DFT results

According to HSE06, orthorhombic Gd₃SbO₇ in Cmcm, #63 has a calculated VBM–CBM gap of 4.25 eV.
At the DSH level, triclinic C₁₂H₁₂N₂Te₂ in P1̄, #2 shows a calculated VBM–CBM gap of 3.32 eV.